PBEsol gives zircon-type NdPO₄ an Eg (PBEsol, f bands excluded, Hubbard-I valence) of 5.5 eV.